Calculated properties

Crystal & Symmetry & Method & Result \\
\hline
orthorhombic Ta₂Al₃ & Fdd2, No. 43 & r2SCAN & NN Al–Al separation 2.59 angstrom; nearest-neighbour bond length d(Ta–Al) 2.70 angstrom \\
orthorhombic C₂H₃ClCuN & Pnma, No. 62 & r2SCAN+rVV10 & nearest-neighbour bond length d(C–H) 1.09 angstrom; nearest-neighbour bond length d(C–N) 1.16 angstrom; nearest-neighbour bond length d(Cu–N) 1.85 angstrom; nearest-neighbour bond length d(Cu–Cl) 2.38 angstrom \\
monoclinic strontium hafnium sulfide & P2₁/m, No. 11 & r2SCAN & nearest-neighbour bond length d(Hf–S) 2.35 angstrom; nearest-neighbour bond length d(Sr–S) 2.91 angstrom \\
monoclinic Cu₂HgGeSe₂S₂ & C2, No. 5 & r2SCAN & nearest-neighbour bond length d(Cu–S) 2.27 angstrom; nearest-neighbour bond length d(Ge–S) 2.27 angstrom; nearest-neighbour bond length d(Ge–Se) 2.39 angstrom; nearest-neighbour bond length d(Hg–S) 2.60 angstrom \\